Computed values

According to r2SCAN+rVV10, monoclinic (P21/c) HfO2 with Sr on 6.25% of the cation sites and compensating vacancies on 3.12% of the O sites (clamped to the polar phase's (111) plane at 0% biaxial strain, in its own lowest orientation, one quasi-random Hf30Sr2O62 cell) (remark: the monoclinic phase is strongly distorted) has an effective number of nearest neighbors of Sr of 6.2, a mean bond length around Sr of 2.441 Å, an effective number of nearest neighbors of Hf of 6.1, a mean bond length around Hf of 2.112 Å, an effective number of nearest neighbors of O of 3.1 and a mean bond length around O of 2.119 Å.

At the HSE06 level, polar orthorhombic (Pca21) Hf<sub>0.5</sub>Zr<sub>0.5</sub>O<sub>2</sub> with Y on 12.5% of the cation sites and Ta on 12.5% of the cation sites (zero stress, single Hf<sub>12</sub>Zr<sub>12</sub>Y<sub>4</sub>Ta<sub>4</sub>O<sub>64</sub> SQS, single domain, axis 1 ∥ long axis, axis 3 ∥ P (fluorite reference)) (remark: not checked against measurements) shows an elastic modulus C44 of 89 GPa, an elastic modulus C55 of 76 GPa and an elastic modulus C66 of 119 GPa.

According to r2SCAN ΔSCF on r2SCAN+rVV10 geometries, an O atom (in a molecule with no bond to the surface; bonded to C; accepting 3 H bonds from O) of intact adsorbed hexafluoroacetylacetone (enol) on (0001)-oriented α-Al<sub>2</sub>O<sub>3</sub> with its surface hydroxylated to 15.3 bridging OH per nm² (surface coverage 0.73 nm⁻²) (remark: its lab check passed, but had no case like this; at best metastable, as a reacted form is lower) has an O 1s initial-state shift vs. the substrate line of 3.40 eV.

At the rev-vdW-DF2 level, I substituting for one Co atom at a depth of 3.8 Å in Co/Si-terminated CoSi<sub>2</sub>(110) shows a perpendicular height of iodine measured from the outermost atoms of the clean surface of -3.52 Å, an I offset from the lattice site of 0.27 Å, a nearest I–Si separation of 2.72 Å, an AIM atomic charge q_I of -0.51 e and a maximum displacement of the host atoms of 0.75 Å.

At the r2SCAN level, a Zn atom (neighbours O at 1.93, 2.04, 2.12 and 2.15 Å; H at 1.77 Å; nearest metal Zn at 2.66 Å; 1.77 Å from the defect) at interstitial H (charge -1; as H on metal; nearest metals Zn at 1.8 Å, Zn at 1.9 Å, In at 2.1 Å, Zn at 2.9 Å and Zn at 3.0 Å) in amorphous oxide of In and Zn in the atomic ratio 1:3 (remark: not checked against measurements; a learned potential made the glass; usually not the lowest form at this charge; without the cell's charged background, about 0.2 eV higher per unit of positive charge; with the core hole its sign may differ) shows an initial-state chemical shift of the Zn 1s binding energy from its mean in the defect-free film of 0.16 eV and an initial-state Zn 1s core-level binding energy shift relative to the same atom in the defect-free structure of 0.07 eV.

At the r2SCAN+rVV10 level, TiCl<sub>4</sub> on the Ge(100)-(2×1):H surface, one H on every dimer atom (associative (non-dissociative) adsorption at 0.78 nm⁻²) shows a net Bader charge of the adsorbate of -0.07 e and an E<sub>vac</sub>(after adsorption) − E<sub>vac</sub>(before adsorption) of 0.11 eV.

At the optB88-vdW//r2SCAN+rVV10 level, the reaction Mo(PhEt)2 → Mo(PhEt)* + PhEt* (Mo(PhEt)2 = bis(ethylbenzene)molybdenum) at a full inhibitor layer of ethanol (bound by EtOH → C2H5O* + ½ H2; 6.7 per nm²) on clean TiN(100) surface (1.78 nm² supercell) (remark: not checked against measurements; a structure isn't fully relaxed; a surface atom is drawn up, over an unknown barrier; from a constrained structure, not a true saddle; its electronic state is in doubt) shows a barrier height measured from the adsorbed state of 8.31 eV.

At the r2SCAN level, Ni replacing Zr in m-ZrO<sub>2</sub> (lowest formation energy configuration for each q) (remark: not checked against measurements) shows a V<sub>rel</sub> (q = -1, E<sub>F</sub> = VBM) of -1.5 Å³ and a defect relaxation volume in charge state -1 at E<sub>F</sub> = E<sub>CBM</sub> of -1.6 Å³.

According to RPBE, Ge on Zr's site in rock-salt ZrN (Fm-3m) (remark: not checked against measurements) has an Ω<sub>rel</sub> of 1.9 Å³, a formation energy sensitivity to equibiaxial tensile strain in the (001) plane, ∂E<sub>form</sub>/∂ε of -45 meV/% and a dE_f/dε (uniaxial stress ∥ [100], tensile ε > 0) of -18 meV/%.

According to r2SCAN, an O atom (bonded to 1 In, 1 Ga and 1 Zn; 3.63 Å from the defect) at an O vacancy holding one H (charge +1; as H on metal; the missing O was bonded to 2 Ga and 1 Zn; nearest metals Ga at 1.9 Å, Zn at 2.7 Å, Ga at 3.1 Å, Zn at 3.2 Å and Ga at 3.3 Å) in low-density a-InGaZnO<sub>4</sub> model with ρ = 5.24 g·cm⁻³ (remark: such values missed their lab check; a learned potential made the glass) has a ¹⁷O quadrupole coupling C_Q (eQV_zz/h) of 6.20 MHz and an EFG asymmetry parameter η of 0.31.

According to ωB97M-V//ωB97X-D3(BJ), the gas-phase dissociation MeSH⁺ → SMe⁺ + H (parent molecule: methanethiol) (remark: not checked against measurements) has an energy change on dissociation at 0 K of 3.52 eV.

According to rev-vdW-DF2, CO/Rh(111) with 9.9 CO nm⁻² preadsorbed (surface cell area 1.01 nm²) (remark: this method missed its lab check on clean surfaces) has an adsorption energy (negative values indicate binding) of -1.53 eV and a change in adsorbate binding energy from the clean surface (positive = weakened, negative = strengthened) of 0.57 eV.

According to ωB97M-V//PBE0-D3(BJ), gaseous GeH2 has a spin multiplicity of the ground state of 1.

At the ωB97M-V//r2SCAN+rVV10 with a CCSD(T) cluster correction level, the reaction SiH2(g) + H* → SiH3* (insertion in a surface bond) at a surface Si atom on Si(110) surface with H termination (1.25 nm² surface cell) (remark: not checked against measurements; a structure isn't fully relaxed) shows an E<sub>ads</sub> of the unreacted molecule (negative = bound) of -0.82 eV and an E(product) − E(separated reactants) of -2.66 eV.

According to scalar-relativistic CCSD(T), the aluminum–zirconium neutral-atom pair in isolation (spin treatment: unrestricted, state: lowest found) (remark: unlike r2SCAN's) has a N↑ − N↓ at 1.1 Å separation of 1.

According to r2SCAN, O interstitial in a stack of monoclinic HfO<sub>2</sub>(010) between two W(110) electrodes (2.5 Å deep in the electrode from interface 1, areal density 9.4×10¹³ cm⁻²) (remark: one site in one model; only its sign was checked against measurements) has a change in the barrier to electrons at the gate electrode (positive when the effective work function goes up) of 0.03 eV.

According to r2SCAN, BAs (#216) (stretched along [111], otherwise unconstrained) has a volume strain ε<sub>V</sub> in tension at ε = 1% of 0.8 %, a volume strain ε<sub>V</sub> in tension at ε = 2.5% of 2.1 %, a volume strain ε<sub>V</sub> in tension at ε = 5% of 4.3 %, a volume strain ε<sub>V</sub> in tension at ε = 7.5% of 6.5 %, a volume strain ε<sub>V</sub> in tension at ε = 10% of 8.8 % and a volume strain ε<sub>V</sub> in tension at ε = 12.5% of 11.1 %.

According to r2SCAN+rVV10, an F atom (bonded to Ge, and to Cu of the surface; F-Ge 1.97 Å, F-surface Cu 2.01 Å; one of 2 alike) of intact adsorbed GeF4 on bare Cu(111) (coverage 1.14 per nm²) (remark: at best metastable, as a reacted form is lower) has a height z (z = 0 at the top heavy atom of the adsorbate-free surface) of 2.0 Å.

According to PBE0-D3(BJ)//ωB97X-D3(BJ), the process NCl(g) + e⁻ → N(g) + Cl⁺(g) + 2e⁻ (remark: not checked against measurements) has a minimum energy thermochemically required for the reaction at 0 K of 15.98 eV.

According to r2SCAN+rVV10, a C atom (in C4H10Ga; bonded to 2 H, C and Ga; one of 2 alike) of the adsorbed product of the step N-H* + GaEt3 → N-GaEt2* + C2H6 on (0001) face of beta-Si<sub>3</sub>N<sub>4</sub> bearing 6.0 NH<sub>2</sub> and 6.0 NH species per square nanometre (surface coverage 0.67 nm⁻²) (remark: the product may have lower forms) has a shortest C–H bond length of 1.08 Å, a length of the longest carbon–hydrogen bond of 1.10 Å, a bonded C–C distance of 1.53 Å, a C–Ga bond length of 1.99 Å and a height z (z = 0 at the top heavy atom of the adsorbate-free surface) of 1.4 Å.

At the r2SCAN+rVV10 level, antipolar Pbca HfO<sub>2</sub> with a cation-site Sn fraction of 3.12% and an uncompensated O-site vacancy fraction of 1.56% (stress-free, Hf<sub>31</sub>SnO<sub>63</sub> SQS supercell, one configuration) shows a Q<sub>Bader</sub>(Sn), mean of 1.47 e, a Q<sub>Bader</sub>(Hf), mean of 2.73 e and a Q<sub>Bader</sub>(O), mean of -1.36 e.

According to r2SCAN, defect complex of an oxygen vacancy and an added hydrogen atom near the a-SiO<sub>2</sub>/a-InGaZnO<sub>4</sub> heterointerface (a-InGaZnO<sub>4</sub> side of interface 1, d = 0.8 Å) (remark: one site in one model; a lower structure may be missing; the passivant doesn't stay bonded at the defect; includes a wider rearrangement of the stack; not checked against measurements) has an energy gain on capture of a free H atom (positive if bound), Fermi level at the a-InGaZnO<sub>4</sub> valence band maximum of 4.88 eV, an energy required to remove the H atom to a free atom, with the Fermi level at midgap of amorphous InGaZnO<sub>4</sub> of 4.12 eV and a detachment energy of hydrogen as a free atom when the Fermi level lies at the conduction band edge of amorphous InGaZnO<sub>4</sub> of 3.37 eV.

According to r2SCAN ΔSCF on r2SCAN+rVV10 geometries, a C atom (bonded to 3 H and C; one of 4 alike) of intact adsorbed SiH3(NiPr2) on uncovered (110) face of molybdenum (surface coverage 0.89 nm⁻²) (remark: not checked against measurements; at best metastable, as a reacted form is lower) has a C 1s CLS (reference: C bonded to 3 H and C in SiH<sub>3</sub>(NiPr<sub>2</sub>) gas, adsorbate-free surface WF added) of -0.68 eV, an initial-state component of the C 1s binding-energy shift with respect to C bonded to 3 H and another C in the free SiH<sub>3</sub>(NiPr<sub>2</sub>) molecule (vacuum-referenced by adding the adsorbate-free surface's work function) of 1.22 eV and a C 1s binding-energy shift due to final-state screening (relative to C with bonds to 3 H and C in SiH<sub>3</sub>(NiPr<sub>2</sub>) vapour, after adding the adsorbate-free surface's work function) of -1.90 eV.

At the RPBE//PBE0-D3(BJ) level, the gas-phase reaction Ti2F8 → 2 TiF4 (remark: not checked against measurements) shows a ΔH<sub>d</sub> at 298 K (dissociation) of -22.9 kJ mol⁻¹.